Simulation summary

According to r2SCAN ΔSCF on r2SCAN+rVV10 geometries, a surface O atom (bonded to H and Si, and to Hf of the adsorbate; level with the adsorbate-free surface's top heavy atom) beside the adsorbed product of the step O-Hf(C5H5)(NMe2)2* + NH3 → O-Hf(NH2)(NMe2)2* + CpH (earlier: HfCp(NMe2)3 binds at O-H and loses NMe2 as HNMe2) on α-cristobalite SiO2(101) surface with 4.9 single silanol groups per nm² (surface coverage 0.61 nm⁻²) (remark: its lab check passed, but had no case like this; the product may have lower forms) has a core-level O 1s binding energy (from the vacuum level of the adsorbate-free surface, calibrated to one measured line) of 538.96 eV, a core-level O 1s binding-energy shift (relative to the substrate's own line) of 0.99 eV, an initial-state part of the O 1s shift (relative to the substrate's own line) of 0.83 eV and a final-state (screening) part of the O 1s shift (relative to the substrate's own line) of 0.16 eV.